crystal  system  functional  remark  result
β-Si3N4(0001) facet functionalized with F at 6.0/nm² and NH at 6.0/nm²  ligand transfer F* + Hacac → acac* + HF, which hands acac to a top Si atom (originally bonded to 3 N and 1 F), 1.50 nm² surface cell  r2SCAN+rVV10  -  QTAIM charge of the reacting Si atom in the transition state 3.25 e; QTAIM charge of the reacting F atom in the transition state -0.80 e; QTAIM charge of the reacting H atom in the transition state 0.69 e
α-cristobalite SiO2(101) with 4.9 single silanols per nm²  reaction O-H* + Si(OMe)4 → O-Si(OMe)3* + MeOH (first ligand exchange), 1.63 nm² cell  r2SCAN+rVV10  charges from the smooth valence density  Bader atomic charge on the reacting Si centre at the saddle point 3.23 e